| compound | symmetry | functional | remark | energy of mixing from CdSe and CdTe in the R3m structure [meV/atom] |
|---|---|---|---|---|
| monoclinic Cd$_{6}$Se$_{5}$Te | Cm, No. 8 | SCAN+rVV10 | doubtful: it includes the strain energy of another functional's geometry | 9.032 |